Computed values

- tetragonal intermetallic TaW4Mo4 [I4/mmm]: EAM (force field) isotropic shear modulus μ (Hill approximation) 127.8 GPa, Young's modulus E in the Hill approximation 331.6 GPa, elastic stiffness coefficient c11 444.4 GPa, elastic stiffness coefficient c12 190.7 GPa, elastic stiffness coefficient c13 186.8 GPa, elastic stiffness coefficient c33 443.9 GPa
- monoclinic rubidium calcium zinc sulfide (Rb2CaZn2S4) [C2/m]: r2SCAN meta-GGA isotropic shear modulus μ (Hill approximation) 20.16 GPa, Young's modulus E in the Hill approximation 50.21 GPa, Poisson's ratio (Voigt–Reuss–Hill average) 0.245, longitudinal sound velocity vl (polycrystalline) 4.159 km s⁻¹, aggregate shear-wave velocity VS 2.416 km s⁻¹, Debye characteristic temperature from elastic data 272.6 K
- monoclinic Ca2RhGeSn [C2/m]: PET-MAD-S 1.6 (machine-learned potential) isotropic shear modulus μ (Hill approximation) 32.50 GPa, Young's modulus E in the Hill approximation 81.90 GPa, Poisson's ratio (Voigt–Reuss–Hill average) 0.260, longitudinal sound velocity vl (polycrystalline) 4.363 km s⁻¹, aggregate shear-wave velocity VS 2.485 km s⁻¹, Debye characteristic temperature from elastic data 286.6 K
- orthorhombic CuYSrSeTe2 [Cmcm]: PET-OMat-S+D3(BJ) (machine-learned potential) isotropic shear modulus μ (Hill approximation) 31.09 GPa, Young's modulus E in the Hill approximation 77.24 GPa, Poisson's ratio (Voigt–Reuss–Hill average) 0.242, longitudinal sound velocity vl (polycrystalline) 3.892 km s⁻¹, aggregate shear-wave velocity VS 2.271 km s⁻¹, Debye characteristic temperature from elastic data 252.0 K
- monoclinic hafnium titanium selenide (HfTiSe4) [Pc]: SevenNet-l3i5+D3(BJ) (machine-learned potential) isotropic shear modulus μ (Hill approximation) 28.39 GPa, Young's modulus E in the Hill approximation 75.40 GPa, highest Γ-point phonon frequency of the simulation cell 263.5 1/cm, HfSe2–TiSe2 mixing energy (Pca21 endmembers as reference) 9.864 meV per atom, Poisson's ratio (Voigt–Reuss–Hill average) 0.328, longitudinal sound velocity vl (polycrystalline) 3.940 km s⁻¹
- tetragonal beryllium cadmium tin arsenide (BeCdSn2As4) [I-4]: DFT (PBEsol) isotropic shear modulus μ (Hill approximation) 31.25 GPa, Young's modulus E in the Hill approximation 79.96 GPa, elastic stiffness coefficient c11 86.93 GPa, elastic stiffness coefficient c12 47.02 GPa, elastic stiffness coefficient c13 46.06 GPa, elastic stiffness coefficient c33 91.61 GPa
- rhombohedral BiSbIn2O6 [R3]: MACE-MPA-0 (machine-learned potential) isotropic shear modulus μ (Hill approximation) 24.32 GPa, Young's modulus E in the Hill approximation 63.79 GPa, highest Γ-point phonon frequency of the simulation cell 587.7 1/cm, BiInO3–SbInO3 mixing energy (R3c endmembers as reference) 9.299 meV per atom, Poisson's ratio (Voigt–Reuss–Hill average) 0.311, longitudinal sound velocity vl (polycrystalline) 3.543 km s⁻¹
- monoclinic Al2Se2S3 [C2/m]: SevenNet-0+D3(BJ) (machine-learned potential) isotropic shear modulus μ (Hill approximation) 15.03 GPa, Young's modulus E in the Hill approximation 37.97 GPa, highest Γ-point phonon frequency of the simulation cell 440.2 1/cm, Poisson's ratio (Voigt–Reuss–Hill average) 0.263
- RbNaCuP [P21/m]: r2SCAN meta-GGA isotropic shear modulus μ (Hill approximation) 11.26 GPa, Young's modulus E in the Hill approximation 28.32 GPa, Poisson's ratio (Voigt–Reuss–Hill average) 0.258, longitudinal sound velocity vl (polycrystalline) 3.264 km s⁻¹, aggregate shear-wave velocity VS 1.865 km s⁻¹, Debye characteristic temperature from elastic data 208.2 K
- cubic Cu3CaGe4O12 [Im-3]: MACE-MPA-0 (machine-learned potential) isotropic shear modulus μ (Hill approximation) 105.7 GPa, Young's modulus E in the Hill approximation 266.6 GPa, elastic stiffness coefficient c11 325.1 GPa, elastic stiffness coefficient c12 115.9 GPa, elastic stiffness coefficient c44 106.5 GPa, Poisson's ratio (Voigt–Reuss–Hill average) 0.261
- orthorhombic In5AsSb4 [Imm2]: DFT (PBEsol) isotropic shear modulus μ (Hill approximation) 21.40 GPa, Young's modulus E in the Hill approximation 55.36 GPa, Poisson's ratio (Voigt–Reuss–Hill average) 0.294, empirical Vickers hardness estimate 3.231 GPa, longitudinal sound velocity vl (polycrystalline) 3.594 km s⁻¹, aggregate shear-wave velocity VS 1.943 km s⁻¹
- tetragonal hafnium zirconium titanium nitride (HfZrTi3N5) [I4mm]: PET-OMAD-S (machine-learned potential) isotropic shear modulus μ (Hill approximation) 151.1 GPa, Young's modulus E in the Hill approximation 379.8 GPa, elastic stiffness coefficient c11 459.0 GPa, elastic stiffness coefficient c12 220.3 GPa, elastic stiffness coefficient c13 112.0 GPa, elastic stiffness coefficient c33 538.1 GPa